Calculated properties

Compound, Case, Theory, Remark, Electric quadrupole interaction constant C_Q(⁶⁷Zn) [MHz]
melt-quenched amorphous InGaZnO4 (quench rate 270 K/ps), "Zn atom (bonded to 4 O at 1.93 to 2.01 Å), pristine structure from quench run 8", LAK on r2SCAN geometries, such values missed their lab check; a learned potential made the glass, 23.5